Simulation summary

[HISS] monoclinic HfO2 (P21/c), S incorporated on the O sublattice, O site in a shell of 3 Hf, mean radius 2.08 Å, charge states +5 and +4 with net moments of 1 μB and 0 μB respectively (remark: it has rearranged away from the named sites; one charge is never the lowest (negative U); the same atoms are lower as another defect; an unsure charge correction; the host also self-traps holes; such values missed their lab check): vertical photoionization energy (hole release from charge +5) = 2.27 eV
[DFT (r2SCAN)] diamond cubic Si (Fd-3m), N–vacancy pair, total spin moment of 1 μB in the 0 charge state and 0 μB in the -1 charge state (remark: the spin is unsure; such energies were too low in their lab check): vertical photoionization energy (electron release from charge -1) = 0.43 eV, vertical emission energy if radiative (hole capture at charge -1) = 0.35 eV
[hybrid DFT (HSE06)] beta-Si3N4 (P63/m), interstitial H, net spin 0 μB at charge +1 and 1 μB at charge 0, in a metastable form at charge 0 (remark: one charge is never the lowest (negative U); such energies were too low in their lab check): vertical photoionization energy (electron release from charge 0) = 2.31 eV, vertical emission energy if radiative (hole capture at charge 0) = 3.46 eV
[hybrid DFT (HSE06)] α-Al2O3 (R-3c), Ir on Al's site, net spin 0 μB at charge 0 and 1 μB at charge -1 (remark: such energies were too low in their lab check): vertical photoionization energy (electron release from charge -1) = 3.57 eV, vertical emission energy if radiative (hole capture at charge -1) = 4.54 eV
[hybrid DFT (HSE06)] InGaZnO4 (P2/m), defect pair of Hf incorporated on the In sublattice and an O vacancy defect, cation-ordered, In site with 6 O neighbours (mean 2.19 Å) and O site with 3 In + 1 Zn neighbours (mean 2.12 Å), moment 1 μB in charge state +2 and 0 μB in charge state +1, metastable configuration at charge +2 (remark: one charge is never the lowest (negative U); the pair isn't bound at some charges; such energies were too low in their lab check): vertical photoionization energy (electron release from charge +1) = 2.08 eV, vertical emission energy if radiative (hole capture at charge +1) = 0.94 eV
[HISS] monoclinic ZrO2, In incorporated on the Zr sublattice, total spin moment of 2 μB in the +1 charge state and 1 μB in the 0 charge state (remark: the same atoms are lower as another defect; the host also self-traps holes; such values missed their lab check): vertical photoionization energy (hole release from charge +1) = 2.34 eV
[HISS] bixbyite In2O3 (Ia-3), vacancy of O, net spin 0 μB at charge +2 and 1 μB at charge +1 (remark: such values missed their lab check): vertical photoionization energy (electron release from charge +1) = 1.12 eV
[DD-r2SCAN] ordered Hf0.5Zr0.5O2 (Pc), Co incorporated on the Hf sublattice, total spin moment of 3 μB in the -2 charge state and 2 μB in the -3 charge state (remark: such values missed their lab check): vertical photoionization energy (electron release from charge -3) = 1.65 eV
[HISS] alpha-quartz SiO2 (P3221), defect pair of As incorporated on the Si sublattice and an O vacancy defect, net spin moment: 0 μB for charge +1, 1 μB for charge 0, metastable defect configuration for charge 0 (remark: such values missed their lab check): vertical photoionization energy (electron release from charge 0) = 6.21 eV, vertical emission energy if radiative (hole capture at charge 0) = 2.77 eV
[DFT (r2SCAN)] wurtzite GaN (P63mc), interstitial W, net spin 2 μB at charge +2 and 1 μB at charge +1, in a metastable form at charge +2 (remark: such energies were too low in their lab check): vertical photoionization energy (electron release from charge +1) = 1.84 eV, vertical emission energy if radiative (hole capture at charge +1) = 0.53 eV, vertical photoionization energy (hole release from charge +2) = 2.36 eV
[HISS] Si2N2O (Cmc21), vacancy of O, net spin 0 μB at charge 0 and 1 μB at charge -1 (remark: such values missed their lab check): vertical photoionization energy (electron release from charge -1) = 2.17 eV, vertical emission energy if radiative (hole capture at charge -1) = 5.25 eV, vertical photoionization energy (hole release from charge 0) = 7.42 eV
[DFT (r2SCAN)] β-Ga2O3, Mg incorporated on the Ga sublattice, Ga site in a shell of 6 O, mean radius 2.00 Å, charge states 0 and -1 with net moments of 1 μB and 0 μB respectively (remark: the host also self-traps holes; this level is far from its measurements; such energies were too low in their lab check): vertical photoionization energy (hole release from charge 0) = 0.68 eV